Simulation summary

At the r2SCAN+rVV10 level, a rearranged form of fluorinated rutile TiO2(110), with terminal F and bridging F, after replacing 1.7 O per nm² by 2 F each (1.15 nm² surface cell) (remark: a rebuilt layer, which a real surface needn't reach; from a provisional projection; sensitive to the slab's thickness) shows an arithmetic mean of the F-Ti ICOHP over added F atoms bonded to 2 Ti of -3.15 eV and a mean fluorine–titanium bond order (ICOBI) for added fluorine bound to 2 Ti of 0.39.